PBE run on CuGdPb in P6_3/mmc, #194 finished: formation energy = -0.36 eV atom⁻¹
PBEsol run on Mo2S3Se, isolated sheet, uniaxially strained by -1.2% along a shortest lattice vector (remark: doubtful) finished: ionization potential (IP) = 5.54 eV
WC run on NiSi2Ti in P4/mmm, #123, uniaxial [001] strain of +2% finished: electronic DOS in a window of about ±0.2 eV centered on the Fermi energy = 0.490 states/eV per atom
LDA run on As3Ga2In2P in R3m, #160 (remark: doubtful: it includes the strain energy of another functional's geometry) finished: formation energy = -0.24 eV atom⁻¹
PBE run on Ge3Si5C5Sn3 in R3m, +4.5% biaxial strain in the (0001) plane finished: ε_⊥ (normal to the (0001) plane) = -1.397 %
PBEsol run on Ba2FeTaO6 (barium iron tantalate) in P4/mmm, #123 (remark: not the ground state) finished: magnetic moment = 0.42 μ_B/atom
r²SCAN+rVV10 run on Fe4LaSi4Ti in C2/m, #12 finished: magnetic moment = 0.36 μ_B/atom
LDA+U run on Br6CrRb3 in I4/mmm, #139 finished: calculated band gap = 1.34 eV
PBE+D3(BJ) run on As3Ga2In4N3 in Cm, #8 finished: formation energy = 0.04 eV atom⁻¹
PBE+D3(BJ) run on Hg6Si2O7 in C2/m, -0.8% uniaxial strain along [100] finished: calculated band gap = 1.38 eV
PBEsol run on Cu2MgHfS4 in P-3m1 finished: density = 4.747 g/cc, avg. NN distance r_NN = 2.206 Å, lattice parameter a = 3.614 Å, c-axis lattice parameter = 14.16 Å, mean radius of the first coordination shell around the sulfur site = 2.371 Å
PET-OMat-S (machine-learned potential) run on Cd2STe in C2/m, #12 finished: cell volume per atom = 25.1 A^3/atom
rev-vdW-DF2 run on Mg4SeTe3 in P4mm, #99 finished: cell volume per atom = 28.9 A^3/atom
LDA run on pyrite-type palladium diantimonide finished: electronic DOS in a window of about ±0.4 eV centered on the Fermi energy = 0.319 states/eV per atom
rev-vdW-DF2 run on Mo4SSeTe6 in P3m1 finished: cell volume per atom = 23.6 A^3/atom
SCAN run on CrMo5N8Zr2 in P2/m, #10, P = 6 GPa finished: electronic DOS in a window of about ±0.4 eV centered on the Fermi energy = 0.434 states/eV per atom